Calculated properties

Compound	Space group	System	measured	Method	Remark	Result
cubic PdRuNb6(1 1 0) surface	Pm-3	RuPd-terminated, with 2 Nb beneath and, on the other side, terminated by 2 Nb, with 2 Nb and 2 Nb beneath	-	r2SCAN meta-GGA	-	surface energy averaged over both terminations 2.72 J/m2; mean surface stress (f_xx + f_yy)/2 (tension positive) 2.1 N/m
orthorhombic Au2Ge	Pbcn	-	-	r2SCAN meta-GGA	-	ΔH_f 0.13 eV/atom
rhombohedral In2Zn3Se6	R3	magnesium dopant on an indium site, site 3a at 0 0 0.16	-	r²SCAN+rVV10 with HSE06 band edges	further charges may be stable	number of unpaired electrons in the 0 charge state 1; number of unpaired electrons in the -1 charge state 0.00
cubic NbCa6O8(1 0 0) surface	Fm-3m	O-terminated, with Ca4O2 beneath, from the bulk band edges	-	HSE06 hybrid DFT	-	conduction band minimum below the vacuum level 0.69 eV
hexagonal RbCdCO3F(10-10) surface	P-6m2	Rb-terminated, with 2 O beneath, from the bulk band edges	-	HSE06 hybrid DFT	-	conduction band minimum below the vacuum level 1.11 eV
orthorhombic Co2Hf3Si3	Cmcm	neutral silicon-site vacancy, site 8f at 0 0.11 0.04, Si-rich	-	r2SCAN meta-GGA	-	E_f 3.39 eV
monoclinic ZrCu2Na2S4	C2/m	copper-site vacancy, in the growth that favours it most	-	r²SCAN with HSE06 band edges	further charges may be stable	formation energy (E_F = E_g/2) 0.56 eV
monoclinic HgRbSbSe3(0 1 0) surface	P21/c	terminated by half a plane of Hg, with RbSe beneath, from the bulk band edges	-	HSE06 hybrid DFT	-	ionisation energy 4.32 eV
In3GaO6	Ia-3	interstitial Ga	-	HSE06 hybrid DFT	further charges may be stable	(+3/+2) charge transition level above the VBM 2.54 eV; (+3/+2) charge transition level below the CBM 0.21 eV; (+2/+1) charge transition level above the VBM 2.65 eV; (+2/+1) charge transition level below the CBM 0.09 eV; (+1/0) charge transition level above the VBM 2.72 eV; (+1/0) charge transition level below the CBM 0.02 eV
type-II clathrate Ge(1 1 1) surface	-	terminated by 6 Ge, with 3 Ge beneath, from the bulk band edges	Ge (phase not stated): ionisation energy = 4.8 eV (single crystal, (111) face, photoelectric threshold, freshly vacuum-cleaved, p-type, photoemission)	HSE06 hybrid DFT	-	ionisation energy 5.48 eV
Ruddlesden-Popper Sr2SnO4	I4/mmm	Sr vacancy, in the growth that favours it most	-	r²SCAN with HSE06 band edges	-	formation energy (E_F = E_g/2) 1.48 eV
tetragonal NbLaNaKO5	P4/nmm	fluorine dopant on an oxygen site, site 8j at 0.02 0.02 0.68	-	r²SCAN with HSE06 band edges	further charges may be stable	number of unpaired electrons in the +1 charge state 0.00; number of unpaired electrons in the 0 charge state 1
orthorhombic Sr2Sb2O5(1 0 0) surface	Pnma	O-terminated, with 2 Sb beneath, from the bulk band edges	-	HSE06 hybrid DFT	-	ionisation energy 5.56 eV
orthorhombic SiSe2	Ibam	boron dopant on a silicon site	-	DD-RSH-CAM	-	zero-phonon line energy E_ZPL for capture of an electron by the defect with charge 0 2.31 eV; Franck–Condon relaxation energy on electron trapping by the 0 charge state 0.14 eV; PL peak position for radiative electron capture by the 0 charge state 2.18 eV; photoluminescence linewidth at room temperature for recombination of a conduction-band electron with the defect in charge state 0 0.20 eV
α-Al2O3	R-3c	defect pair of a carbon dopant on an aluminum site and a nitrogen dopant on an oxygen site	-	HSE06 hybrid DFT	C_Al–N_O(-4) has rearranged away from the named sites; C_Al–N_O(-4) may not be converged; the host may rearrange around C_Al–N_O(-4)	net spin magnetic moment m_s at defect charge -4 0 Bohr magnetons
hexagonal SnZnTb(0001) surface	P63/mmc	Zn-terminated, with Sn beneath	-	r2SCAN meta-GGA	-	electron work function 4.74 eV
orthorhombic Sr7GeN6	Pbcn	germanium interstitial	-	DD-RSH-CAM	-	(+4/+2) charge transition level above the VBM 0.79 eV; (+4/+2) charge transition level below the CBM 1.72 eV; (+2/+1) charge transition level above the VBM 1.59 eV; (+2/+1) charge transition level below the CBM 0.92 eV
monoclinic Gd3ONSe2	C2/m	neutral nitrogen-site vacancy, N-rich	-	r2SCAN meta-GGA	-	E_f 3.87 eV
SrCa2SnTe4	P2/m	(10-1) surface, ending in CaSnTe2 over SrCaTe2 and, on the other side, ending in SrCaTe2 over CaSnTe2	-	r²SCAN+rVV10	-	surface energy averaged over both terminations 0.42 J/m2; E − E_VBM of occupied surface states 0.34 eV; mean surface stress (f_xx + f_yy)/2 (tension positive) 0.6 N/m
triclinic V5Ti3MgO16(0 0 1) surface	P1	terminated by O (out of 3 O), with V beneath and, on the other side, terminated by 2 O (out of 3 O), with O beneath	-	r2SCAN meta-GGA	-	surface energy averaged over both terminations 0.65 J/m2; mean surface stress (f_xx + f_yy)/2 (tension positive) -0.7 N/m
AgSbTeO6	P-31c	(0001) surface, ending in half a plane of Ag over 3 O, from the bulk band edges	-	HSE06 hybrid DFT	-	ionisation energy 6.73 eV
HgCd2Se3	Cc	Li on Hg's site	-	r²SCAN+rVV10 with HSE06 band edges	-	(0/-1) charge transition level above the VBM 0.04 eV; (0/-1) charge transition level below the CBM 0.90 eV
orthorhombic AgTmSe2	P212121	self-trapped hole	-	r2SCAN meta-GGA	no self-trapped carrier was found	energy gain upon self-trapping 0.00 eV
hexagonal GaScO3(11-20) surface	P63cm	Ga3O5-terminated, with O beneath	-	r2SCAN meta-GGA	-	Δz of surface Ga (positive away from the slab center) -0.18 Å
cubic IrMnTiGe(1 0 0) surface	F-43m	terminated by half a plane of MnIr, with TiGe beneath, from the bulk band edges	-	HSE06 hybrid DFT	-	conduction band minimum below the vacuum level 2.41 eV
Ti2MnCoRh2Ga2	P-4m2	(100) surface, ending in TiMnRhGa over TiCoRhGa and, on the other side, ending in TiCoRhGa over TiMnRhGa	-	r2SCAN meta-GGA	-	surface energy averaged over both terminations 1.98 J/m2; mean surface stress (f_xx + f_yy)/2 (tension positive) 2.4 N/m
bulk 2H-WS2	-	Mo_i diffusion, net charge 0	-	r2SCAN meta-GGA	r2SCAN's barrier changed by -0.24 eV from the smaller supercell to the larger, so it may not be converged in the cell's size; In r2SCAN, at the lowest form or the saddle, the supercell's whole layers have slid past each other by 0.3 Å, which one atom in a real crystal can't cause, so the real barrier may differ	energy barrier for migration within the (0 0 1) plane 0.51 eV
BeSSe (Se fraction 0.508)	F-43m	random alloy	-	HSE06 hybrid DFT	-	bandgap calculated with spin–orbit coupling (SOC) 3.55 eV; computed bowing parameter b of the energy gap 0.55 eV; band gap bowing with SOC 0.61 eV
ferroelectric orthorhombic HfO2	-	defect pair of a silicon dopant on a hafnium site and an yttrium dopant on a hafnium site	-	HSE06 hybrid DFT	the host may rearrange around Si_Hf–Y_Hf(+1); the host may rearrange around Si_Hf–Y_Hf(+2)	(+2/+1) charge transition level above the VBM 0.41 eV; (+2/+1) charge transition level below the CBM 5.67 eV
tetragonal TaGaSr2O6	I4/m	oxygen-site vacancy, site 4e at 0 0 0.25	-	r²SCAN with HSE06 band edges	further charges may be stable	full width at half maximum of the emission band at room temperature for hole capture at charge 0 0.77 eV
HfS2	Fd-3m	F on S's site, in the growth that favours it most	-	r²SCAN with HSE06 band edges	-	defect formation energy ΔH_D,q (q = +1, E_F = E_V) -0.96 eV; defect formation energy ΔH_D,q (q = 0, E_F = E_V) 0.47 eV
zinc-blende SiC	-	iron dopant on a carbon site	-	r²SCAN with HSE06 band edges	-	full width at half maximum of the emission band at room temperature for hole capture at charge 0 0.42 eV